Computed values

Formula	Space group	Theory	Volume [Å³ per atom]
In2CS	P3m1	PET-OMat-S (machine-learned potential)	21.4